{"compound": "interfacial Re at coincident Mo(110)/Ti(0001)", "system": "1 solute per 1.05 nm², 15:14 surface unit cell match, twist angle 0.4°, Ti strain 1.4% and -0.6%", "method": "DFT-r2SCAN", "remark": "not checked against measurements; an idealized interface, with no sites tried inside the Ti; the partner has distorted; a lower, rearranged form isn't counted; may depend strongly on the coverage; the host has moments that may be an artifact", "surface segregation energy, substitutional solute in bulk Mo to the Mo fracture surface, negative if bound [eV]": -0.01}